Simulation summary

alpha-cristobalite SiO₂ (101) surface carrying 4.9 × 10¹⁴ single silanols/cm², band of the O-H stretch of weakly hydrogen-bonded OH bonded to Si (the higher in wavenumber of 2 such; one mode per cell) at the reacting site before the step In-O-H* + HfCl4 → In-O-HfCl3* + HCl (earlier: InMe3 binds at O-H and loses Me as CH4, then H2O replaces the grafted group's Me with OH, releasing CH4 (twice)), simulation cell of 1.6 nm²
functional: DFT-PBEsol
remark: not checked against measurements
infrared intensity (per cell, field normal to the surface): 2.0 km/mol

H/Si(100)-(2×1) at 1 ML coverage (one H on each dimerized Si), band of the symmetric C-H stretch of CH3 bonded to O (2 modes per cell) at the reacting site after the step Si-H* + SiPh(OMe)3 → Si-SiPh(OMe)2* + MeOH, simulation cell of 1.2 nm²
functional: rev-vdW-DF2
remark: not checked against measurements; the product may have lower forms
infrared intensity (per cell, field normal to the surface): 24 km/mol